* Li2MgSnSe4 (Pc): DFT (r2SCAN) direction-averaged hole mass m_h (harmonic mean) 0.644 m₀